{"compound": "Pt3Ni(11-20)", "space_group": "R-3m, #166", "system": "6.8 Å slab", "method": "HSE03", "spin polarisation near the Fermi level [%]": 13.48, "largest spin moment on one atom [μB]": 1.448}
{"compound": "TaPd14Cu", "space_group": "P4/mmm, #123", "system": "iron atom occupying a palladium lattice site (Fe_Pd) (site 3 of 5), substitution level 1/28", "method": "r2SCAN+rVV10", "spin polarisation near the Fermi level [%]": -7.71, "net spin moment of the cell [μB]": 5.065, "largest spin moment on one atom [μB]": 3.641}
{"compound": "GdRu4Sn6", "space_group": "I-42m, #121", "system": "antimony atom occupying a tin lattice site (Sb_Sn) (site 1 of 2), 16.7% Sb doping", "method": "BLYP+U", "spin polarisation near the Fermi level [%]": -3.39, "net spin moment of the cell [μB]": 7.002, "largest spin moment on one atom [μB]": 6.906}
{"compound": "face-centered cubic nickel", "system": "substitutional tungsten dopant (W_Ni), substitution level 1/27", "method": "BEEF-vdW", "spin polarisation near the Fermi level [%]": -54.01, "largest spin moment on one atom [μB]": 0.623}
{"compound": "Ti2Cr2C3(001)", "space_group": "C2/m, #12", "system": "14.4 Å slab", "method": "mBEEF", "spin polarisation near the Fermi level [%]": 29.17, "largest spin moment on one atom [μB]": 2.542}
{"compound": "CaPtGa2", "system": "(010) slab, thickness ≈ 10 Å, Eu substituted for the outermost Ca", "method": "DFT (PBEsol)", "spin polarisation near the Fermi level [%]": 37.76, "largest spin moment on one atom [μB]": 6.809}
{"compound": "IrRhCoAl3(110)", "space_group": "P4mm, #99", "system": "4.2 Å slab", "method": "DFT (PBEsol)", "spin polarisation near the Fermi level [%]": -37.75, "largest spin moment on one atom [μB]": 0.827}
{"compound": "Ru5Co3", "space_group": "P3m1, #156", "system": "molybdenum atom occupying a ruthenium lattice site (Mo_Ru) (site 4 of 5), 20% Mo doping", "method": "OFR2", "remark": "doubtful: the run may have ended in a false, metastable or unconverged electronic or spin state", "spin polarisation near the Fermi level [%]": -10.46, "net spin moment of the cell [μB]": 2.909}
{"compound": "Pt2Ni3Cu5", "space_group": "P-6m2", "system": "Au substituting for Pt, 16.7% Au", "method": "r2SCAN meta-GGA", "remark": "doubtful", "spin polarisation near the Fermi level [%]": -42.80}
{"compound": "Sr2FeNiO6", "space_group": "Fm-3m", "system": "neutral Ni vacancy, 40-atom cell", "method": "DFT-LDA", "remark": "doubtful", "spin polarisation near the Fermi level [%]": -17.17}
{"compound": "VSnS4(110)", "space_group": "Imma, #74", "system": "7.4 Å slab", "method": "r2SCAN meta-GGA", "remark": "doubtful", "spin polarisation near the Fermi level [%]": 21.84}
{"compound": "δ-AuSn", "system": "chromium atom occupying a gold lattice site (Cr_Au), substitution level 1/16", "method": "r2SCAN meta-GGA", "spin polarisation near the Fermi level [%]": -4.45, "largest spin moment on one atom [μB]": 3.780}
{"compound": "CaCuP2", "system": "(100) slab, ~10 Å thick, indexed on the ordered crystal's axes, outermost Ca replaced by Y", "method": "r2SCAN meta-GGA", "spin polarisation near the Fermi level [%]": 13.87, "largest spin moment on one atom [μB]": 0.068}
{"compound": "CaMnRuSi2(100)", "space_group": "I-4m2, #119", "system": "6.0 Å slab", "method": "r2SCAN meta-GGA", "remark": "doubtful", "spin polarisation near the Fermi level [%]": -12.23}
{"compound": "CoNi3Cu2(100)", "space_group": "Pmn21, #31", "system": "3.7 Å slab", "method": "HSE03", "remark": "doubtful", "spin polarisation near the Fermi level [%]": -21.39}
{"compound": "PtNi2(010)", "space_group": "Cmcm, #63", "system": "11.0 Å slab", "method": "r2SCAN meta-GGA", "remark": "doubtful", "spin polarisation near the Fermi level [%]": -76.87}
{"compound": "Mg2FeGa3(010)", "space_group": "Cmcm, #63", "system": "8.5 Å slab", "method": "DFT (PBEsol)", "remark": "doubtful", "spin polarisation near the Fermi level [%]": -30.33}
{"compound": "Mg7TiH16", "space_group": "Fm-3m, #225", "method": "TPSS", "remark": "doubtful", "spin polarisation near the Fermi level [%]": 28.49}
{"compound": "RhPd4Ni4(110)", "space_group": "I4/mmm, #139", "system": "11.2 Å slab", "method": "DFT (PBEsol)", "remark": "doubtful", "spin polarisation near the Fermi level [%]": -55.13}
{"compound": "EuPtGe3(100)", "space_group": "I4mm, #107", "system": "8.9 Å slab", "method": "r2SCAN meta-GGA", "spin polarisation near the Fermi level [%]": 66.85, "largest spin moment on one atom [μB]": 6.492}
{"compound": "FeCu8", "space_group": "I4/mmm", "system": "(100) surface, 7.6 Å film", "method": "r2SCAN+rVV10", "remark": "not the ground state; doubtful", "spin polarisation near the Fermi level [%]": -30.58}
{"compound": "Fe2Pd6Cu(100)", "space_group": "Fmmm, #69", "system": "5.8 Å slab", "method": "HSE06 hybrid DFT", "remark": "doubtful", "spin polarisation near the Fermi level [%]": -25.10}
{"compound": "CoAl5", "space_group": "P-3m1", "system": "(10-10) surface, 4.9 Å film", "method": "DFT (PBEsol)", "remark": "doubtful", "spin polarisation near the Fermi level [%]": -17.69}
{"compound": "Ag2MnAlS4", "space_group": "I-4, #82", "method": "MS-PBEl", "spin polarisation near the Fermi level [%]": 90.21, "largest spin moment on one atom [μB]": 4.068}